Calculated properties

| Compound | Space group | Case | Method | Remark | Volume [Å^3/atom] |
|---|---|---|---|---|---|
| orthorhombic HfTiPd$_2$W$_2$ | Imm2, orthorhombic | +1.5% uniaxial strain parallel to [010] | PET-OMat-S (machine-learned potential) | - | 17.4 |
| monoclinic Bi$_2$InSe$_4$Cl | C2/m, monoclinic | - | PBEsol+D3 | - | 25.2 |
| orthorhombic Hg$_7$Cu | Fmmm, orthorhombic | - | WC | doubtful: it relaxed to a cell whose proportions differ from the given one's by over 8% | 19.8 |
| monoclinic KNaCu$_2$Te$_2$ | C2/m, monoclinic | - | r²SCAN | - | 26.2 |
| wurtzite beryllium sulphide | P6$_3$mc, hexagonal | biaxial ε$_∥$ = -0.75%, (11-20) plane | LDA | - | 13.7 |
| wolframite-type nickel molybdate | P2/c, monoclinic | - | PBEsol | not the ground state | 10.2 |
| triclinic RbScGeBr$_3$Cl$_3$ | P1, triclinic | - | PET-MAD-S 1.6 (machine-learned potential) | - | 34.0 |
| hexagonal Sc$_3$CoAl$_3$Ge$_2$ | P-62m, hexagonal | biaxial ε$_∥$ = +1%, (10-10) plane | SCAN+rVV10 | - | 16.8 |